Simulation summary

r²SCAN+U run on cobalt manganese iron oxide CoMnFeO4 (P4_122, no. 91) finished: electron eff. mass (ab plane) = 1.1 m₀, effective electron mass in the c direction = 3.6 m₀
r2SCAN meta-GGA run on hafnium niobium antimonide HfNb2Sb (Cmcm, no. 63) finished: Re(ε) at 633 nm = 1.8, imaginary part of the dielectric function at 633 nm = 22
r²SCAN+U run on Mn3CrP6Te2O24 (P1) finished: atomic volume = 13 Å³ per atom
r2SCAN meta-GGA run on intermetallic Ba2Au4Zn3In (P-4m2, no. 115) finished: electric field gradient Vzz at Ba = -1.98 ×10²¹ V/m², asymmetry parameter of the electric field gradient at Ba = 0.33, absolute value of eQV_zz/h at the barium nucleus = 11.3 MHz, frequency of the uppermost Ba NQR line = 5.74 MHz, electric field gradient Vzz at In = -1.78 ×10²¹ V/m², asymmetry parameter of the electric field gradient at In = 0.00
r²SCAN+U run on Ce3CmZr4O14 (R-3m) finished: electron eff. mass (ab plane) = 0.73 m₀, effective electron mass in the c direction = 1.0 m₀
HSE06 hybrid DFT run on C6H6N4O4 (P-1, no. 2) finished: calculated energy band gap = 2.4 eV
r2SCAN meta-GGA run on intermetallic Fe2Pd5Au2 (C2/m, no. 12) finished: magnetic moment per atom = 0.9 μ_B/atom
r2SCAN meta-GGA run on Hg2PdNpO6 (C2/m) finished: E_form = -1.4 eV atom⁻¹
r2SCAN meta-GGA run on intermetallic Sr2MgGa (Fm-3m, no. 225) finished: shear modulus = 17.6 GPa, Young's modulus E = 43.2 GPa, negative ratio of transverse to axial strain = 0.23, density ρ = 3.47 g/cm3, bulk modulus = 26.3 GPa, universal elastic anisotropy (AU) = 1.5
HSE06 + spin-orbit coupling run on Cu2GeSe3 (Cc, no. 9) finished: electron effective mass along the lightest direction = 0.075 m₀, conduction-band effective mass along the heaviest axis = 0.11 m₀, DOS effective mass md* of the conduction band = 0.087 m₀, CB effective density of states at 300 K = 6.4e+17 per cm³, effective mass (holes) = 0.39 m₀, smallest eigenvalue of the hole effective mass tensor = 0.16 m₀; vs experiment: Cu2GeSe3 (Imm2): hole mass = 0.4 m_e
HSE06 hybrid DFT run on KAg2RhF6 (R-3) finished: calculated smallest direct band-gap energy Eg,dir = 4.02 eV, calculated band gap with SOC = 3.74 eV
r²SCAN+rVV10 run on thallium calcium plutonium sulfide Tl3CaPu2S6 (C2/m, no. 12) finished: atomic volume = 26 Å³ per atom
r²SCAN+rVV10 run on Cs2CaCuCl6 (I4/mmm) finished: VB1–VB2 splitting in the spin channel of the VBM = 0.38 eV
r2SCAN meta-GGA run on strontium calcium vanadium oxide Sr2CaV2O8 (R-3m, no. 166) finished: DOS effective mass md* of the conduction band = 5.0 m₀, CB effective density of states at 300 K = 2.8e+20 per cm³, energy distance from the lowest conduction band to the next = 0.23 eV, effective mass (holes) = 2.8 m₀, hole DOS mass mdh = 5.8 m₀, effective density of states in the valence band at 300 K = 3.5e+20 per cm³
r2SCAN meta-GGA run on WMo (C2/m) finished: Fermi-level DOS including spin-orbit effects = 0.41 per eV per atom
r²SCAN+rVV10 run on C10H10N2O3 (P-1, no. 2) finished: hole eff. mass (5° from [01−1]) = 1.8 m₀, hole mass 3° off the a-axis = 4.4 m₀